Calculated properties

We ran DFT-PBEsol on Ge₅Se₇ [C2/m] and found that its mean radius of the first coordination shell around the germanium site is 2.768 Å.

We ran DFT-r2SCAN on W₂Ge₃ [C2/m] and found that its mean radius of the first coordination shell around the germanium site is 2.624 Å.